ordered Mg0.375Zn0.625O (space group R3m, No. 160), neutral Zn vacancy (V(Zn)) (site 4 of 5), 48 atoms per supercell, pure elements as reference
functional: optB86b-vdW
remark: doubtful: it includes the strain energy of another functional's geometry
E_f: 5.6 eV

HfZr2Rh2NiAl3 (space group Cm, No. 8), neutral Al vacancy (V(Al)) (site 1 of 2), 27 atoms per supercell, pure elements as reference
functional: HSE
remark: doubtful: it includes the strain energy of another functional's geometry
E_f: 3.0 eV

Ti2VSi6 (space group C222, No. 21), neutral Ti vacancy (Vac(Ti)), 36 atoms per supercell, pure elements as reference
functional: r²SCAN
E_f: 4.1 eV

MgGa2HfO6 (space group R3, No. 146), neutral Mg on the Ga site (Mg(Ga)) (site 1 of 2), 40 atoms per supercell, pure elements as reference
functional: SevenNet-0 (machine-learned potential)
E_f: -0.6 eV

PdAg8 (space group I4/mmm, No. 139), neutral Ag vacancy (V(Ag)) (next to 10 Ag and 2 Pd), 27-atom supercell, Pd-rich conditions
functional: GGA-PBEsol
E_f: 1.2 eV

InGa4Al2N7 (space group Cm, No. 8), neutral N vacancy (V(N)) (site 3 of 7), 42 atoms per supercell, pure elements as reference
functional: r²SCAN
E_f: 3.5 eV

Pb6SnS7 (space group Immm), neutral Sn-on-Pb antisite (site 3 of 3), 28-atom cell, from the pure elements
functional: DFT-LDA
E_f: 0.3 eV

ordered SnSi2.5Ge0.5C3 (space group P1, No. 1), neutral native Ge interstitial (Ge(i)), 28 atoms per supercell, pure elements as reference
functional: DFT-LDA
remark: doubtful: it includes the strain energy of another functional's geometry
E_f: 4.9 eV

Ge3Si2C (space group P3m1, No. 156), neutral Ge vacancy (V(Ge)) (next to 3 Ge and 1 Si), 24 atoms per supercell, pure elements as reference
functional: DFT-LDA
remark: doubtful: it includes the strain energy of another functional's geometry
E_f: 1.5 eV

Sr3Ir4Sn4 (space group I-42m, No. 121), neutral Sn vacancy (V(Sn)), 33 atoms per supercell, pure elements as reference
functional: MACE-MPA-0 (machine-learned potential)
E_f: 2.3 eV

SnGe3Te4 (space group Pm), neutral Sn vacancy, 32-atom cell, from the pure elements
functional: r2SCAN+rVV10
E_f: 0.7 eV

Mg3CdZn2O6 (space group C222, No. 21), neutral Zn vacancy (V(Zn)), 48 atoms per supercell, pure elements as reference
functional: BLYP+D3
remark: doubtful: it includes the strain energy of another functional's geometry
E_f: 6.6 eV

KBaCoH6 (space group F-43m, No. 216), neutral native H interstitial (H(i)), 36 atoms per supercell, pure elements as reference
functional: r²SCAN
E_f: 1.4 eV

ZrPt3S2Se6 (space group P3m1, No. 156), neutral Li interstitial (Li(i)), 36 atoms per supercell, pure elements as reference
functional: PET-MAD-S 1.6 (machine-learned potential)
remark: doubtful: it includes the strain energy of another functional's geometry
E_f: -1.7 eV

Zr3Ge2 (space group P4/mbm), neutral Zr vacancy (4-fold site), 30-atom cell, Zr-rich
functional: r²SCAN
E_f: 3.1 eV

Sr3Mg9Zn2 (space group Immm, No. 71), neutral Sr vacancy (V(Sr)) (17-fold site), 42 atoms per supercell, pure elements as reference
functional: SevenNet-0 (machine-learned potential)
E_f: 1.6 eV

UH2O4 (space group Cmce), neutral U vacancy, 56-atom cell, from the pure elements
functional: r2SCAN+D3(BJ)
E_f: 16.6 eV

SrHf2N3 (space group Immm, No. 71), neutral native Hf interstitial (Hf(i)), 30 atoms per supercell, pure elements as reference
functional: GGA-PBEsol
E_f: 5.5 eV

Be12Nb (space group I4/mmm, No. 139), neutral Nb vacancy (V(Nb)), 52-atom supercell, Nb-rich conditions
functional: MS-PBEl
remark: doubtful: it includes the strain energy of another functional's geometry
E_f: 3.8 eV

CaLaInSn (space group F-43m, No. 216), neutral native Sn interstitial (Sn(i)), 32 atoms per supercell, pure elements as reference
functional: vdW-DF3-opt1
remark: doubtful: it includes the strain energy of another functional's geometry
E_f: 0.7 eV

MgSc2RuC (space group P4/mmm), neutral Mg interstitial, 30-atom cell, from the pure elements
functional: HSE
remark: doubtful: it includes the strain energy of another functional's geometry
E_f: 6.4 eV

MgPd2Ga (space group P4/mmm, No. 123), neutral H interstitial (H(i)), 32 atoms per supercell, pure elements as reference
functional: GGA-PBEsol
E_f: 0.5 eV

YMn2Ge2 (space group I4/mmm), neutral Y-on-Mn antisite defect, 25-atom cell, from the pure elements
functional: r²SCAN
E_f: 0.6 eV

ordered Hf0.5Ti0.5VSe4, neutral Hf on the vanadium site (Hf(V)) in a sheet, 36 atoms per supercell, pure elements as reference
functional: r²SCAN
remark: doubtful: it includes the strain energy of another functional's geometry
E_f: -1.6 eV